Calculated properties

1. amorphous SiO2 with 4.1 OH groups/nm², C atom (in a molecule with no bond to the surface; bonded to 3 H and C; one of 4 alike) of intact adsorbed SiH3(NiPr2), surface coverage 0.69 nm⁻²: r²SCAN+rVV10 (remark: one small patch, and a learned potential made the glass; the surface is metastable, as it has a lower form; at best metastable, as a reacted form is lower) C-H bond distance 1.09 angstrom, bond distance R(C–C) 1.53 angstrom, height above the topmost non-hydrogen atom of the adsorbate-free surface 1.4 angstrom
2. Si(100)-(2×1), with one H on each dimer atom, C atom (in C7H10Ru; bonded to 3 H and C) of the adsorbed product of the step Si-H* + Ru(EtCp)(dmpd) → Si-Ru(EtCp)* + Hdmpd (dmpd = 2,4-dimethylpentadienyl), coverage 0.85 per nm²: r²SCAN+rVV10 (remark: the product may have lower forms) C-H bond distance 1.09 angstrom, bond distance R(C–C) 1.52 angstrom, height above the topmost non-hydrogen atom of the adsorbate-free surface 3.0 angstrom
3. fluorinated (-111) face of monoclinic-phase HfO2 carrying 18.3 fluorine atoms per square nanometer, C atom (bonded to H and 2 O) of intact adsorbed HCOOH, surface coverage 0.76 nm⁻²: r²SCAN+rVV10 (remark: the surface is metastable, as it has a lower form; a bond of the surface opens) C-H bond distance 1.09 angstrom, minimum C–O bond length 1.23 angstrom, longest C-O bond distance 1.29 angstrom, height above the topmost non-hydrogen atom of the adsorbate-free surface 1.0 angstrom
4. (0001)-oriented β-Si3N4 with surface concentrations of 6.0 × 10¹⁴ NH2/cm² and 6.0 × 10¹⁴ NH/cm², C atom (in C5H7O2, which has no bond to the surface; bonded to H and 2 C) of reacted acetylacetone (enol) (split into C5H7O2 (with no bond to the surface) and H (on N)), surface coverage 0.67 nm⁻²: r²SCAN+rVV10 (remark: other products may be lower) C-H bond distance 1.08 angstrom, bond distance R(C–C) 1.41 angstrom, height above the topmost non-hydrogen atom of the adsorbate-free surface 3.1 angstrom
5. Ru(0001), with a quarter layer of O in hcp hollows (2×2), C atom (bonded to 3 H and Al) of intact adsorbed AlMe3, coverage 0.99 per nm²: r²SCAN+rVV10 (remark: partly dissociated, with a bond stretched by over 18%; at best metastable, as a reacted form is lower) C-H bond distance 1.09 angstrom, C-Al bond distance 1.95 angstrom, height above the topmost non-hydrogen atom of the adsorbate-free surface 2.7 angstrom
6. hydroxylated monoclinic ZrO2(-111) surface (4.5 bridging OH/nm²), C atom (in C4H10O3P; bonded to 2 H and 2 C; one of 2 alike) of reacted BuPO3H2 (split into C4H10O3P (on Zr) and H (on O)), surface coverage 0.75 nm⁻²: r²SCAN+rVV10 (remark: other products may be lower) C-H bond distance 1.10 angstrom, bond distance R(C–C) 1.52 angstrom, height above the topmost non-hydrogen atom of the adsorbate-free surface 3.6 angstrom
7. amorphous Al2O3 with 7.2 OH groups/nm², C atom (bonded to 2 H and 2 C) of intact adsorbed Si(nPr)Cl3, surface coverage 0.90 nm⁻²: r²SCAN+rVV10 (remark: one small patch, and a learned potential made the glass; the surface is metastable, as it has a lower form; at best metastable, as a reacted form is lower; a bond of the surface opens) C-H bond distance 1.10 angstrom, min. C-C bond distance 1.52 angstrom, C-C bond length (max) 1.53 angstrom, height above the topmost non-hydrogen atom of the adsorbate-free surface 1.7 angstrom
8. bare TiSi2 (001) substrate (C54 phase), C atom (bonded to H, 2 C and Ru, and to Ti of the surface; C-C 1.44 Å, C-Ru 2.22 Å, C-surface Ti 2.52 Å) of intact adsorbed RuCp2, surface coverage 0.64 nm⁻²: r²SCAN+rVV10 (remark: the thin slab distorts; the surface is metastable, as it has a lower form; partly dissociated, with a bond stretched by over 18%) C-H bond distance 1.10 angstrom, height above the topmost non-hydrogen atom of the adsorbate-free surface 2.5 angstrom
9. O-covered Ir(111) (0.25 ML, fcc sites, 2×2), C atom (bonded to 3 H and Si; C-Si 1.86 Å; one of 3 alike) of intact adsorbed SiMe4, surface coverage 0.98 nm⁻²: r²SCAN+rVV10 C-H bond distance 1.09 angstrom, height above the topmost non-hydrogen atom of the adsorbate-free surface 2.9 angstrom
10. bare Co(0001), C atom (bonded to H and 2 C, and to 2 Co of the surface) of intact adsorbed acetylacetone (enol), coverage 1.19 per nm²: r²SCAN+rVV10 C-H bond distance 1.10 angstrom, min. C-C bond distance 1.46 angstrom, C-C bond length (max) 1.47 angstrom, shortest adsorbate–surface C–Co distance 2.19 angstrom, longest adsorbate–surface C–Co bond 2.31 angstrom, height above the topmost non-hydrogen atom of the adsorbate-free surface 1.9 angstrom
11. gaseous triphenylbismuth (BiPh3), C atom (bonded to H and 2 C; the 2nd highest in binding energy of 3 such; one of 6 alike), isolated molecule: r²SCAN+rVV10 C-H bond distance 1.08 angstrom, bond distance R(C–C) 1.39 angstrom
12. bare CoSi2(111) slab whose topmost trilayer is Si–Co–Si, C atom (in CH3; bonded to 3 H, and to Si of the surface) of reacted AlMe2(OiPr) (split into C4H10AlO (on Co and Si) and CH3 (on Si)), surface coverage 0.91 nm⁻²: r²SCAN+rVV10 (remark: other products may be lower) C-H bond distance 1.09 angstrom, bond length between adsorbate C and surface Si 1.89 angstrom, height above the topmost non-hydrogen atom of the adsorbate-free surface 1.9 angstrom
13. 4H-SiC (P63mc), interstitial C next to interstitial H, 4H polytype, charge +1, Cs symmetry: RPBE at r²SCAN's lattice d(C–H) at the defect 1.103 angstrom